Simulation summary

r2SCAN meta-GGA gives TaNb5InSb [Pmm2] (elements: Nb and Ta) a minimum Nb/Ta site-exchange energy of -0.01 eV.